| crystal | case | method | remark | initial-state ΔBE(O 1s), avg. of the 13 atoms bonded to 2 Ga + 1 Zn vs. avg. of all O [eV] | initial-state ΔBE(O 1s), avg. of the 6 atoms bonded to 1 Ga + 2 Zn vs. avg. of all O [eV] | initial-state ΔBE(O 1s), avg. of the 11 atoms bonded to 2 In + 1 Ga vs. avg. of all O [eV] | mean deviation of the initial-state 1s binding energy from the all-oxygen average for the 8 oxygen atoms bonded to 2 In, 1 Ga and 1 Zn [eV] | initial-state ΔBE(O 1s), avg. of the 6 atoms bonded to 2 In + 1 Zn vs. avg. of all O [eV] | initial-state ΔBE(O 1s), avg. of the 4 atoms bonded to 2 In + 2 Zn vs. avg. of all O [eV] |
|---|---|---|---|---|---|---|---|---|---|
| low-density amorphous InGaZnO$_{4}$ (4.75 g/cm³) | 96 O atoms, defect-free quenched configuration #5 | r2SCAN meta-GGA | not checked against measurements; a learned potential made the glass | 0.00 | -0.16 | -0.20 | 0.26 | -0.13 | -0.18 |